DFT-r2SCAN predicts that LaAu3Sc4O12 in Im-3, #204 (temp. 300 K) has a median free path (heat carriers) of 110 nm, a median speed (heat carriers) of 3.2 km/s and a median lifetime (heat carriers) of 35 ps. HSE06 with spin–orbit coupling gives n-type carriers in Sr7H12Br2 in P-6, #174 a Seebeck coefficient at 300 K (doping 1e+18 per cm³) of -638 μV/K, a Seebeck coefficient at 300 K (doping 1e+19 per cm³) of -440 μV/K, a Seebeck coefficient at 300 K (doping 1e+20 per cm³) of -248 μV/K and a Seebeck coefficient at 300 K (doping 1e+21 per cm³) of -92 μV/K. PBEsol on HSE06 bands gives n-type carriers in ordered In0.5Ga0.5N in Pmc2_1, #26 a drift mobility at 300 K of 2600 cm²/(V s), a weighted mobility at 300 K of 130 cm²/(V s), a diffusion coefficient at 300 K of 67 cm²/s, a momentum relaxation time at 300 K of 220 fs, an acoustic branches share of resistance to nearest 5 percent of 20 and a conductivity mass at 300 K of 0.14 m_e. HSE06 with spin–orbit coupling gives n-type carriers in Sr2PtO3 in Immm, #71 a Seebeck coefficient at 900 K (doping 1e+18 per cm³) of -712 μV/K, a Seebeck coefficient at 900 K (doping 1e+19 per cm³) of -514 μV/K, a Seebeck coefficient at 900 K (doping 1e+20 per cm³) of -316 μV/K and a Seebeck coefficient at 900 K (doping 1e+21 per cm³) of -120 μV/K.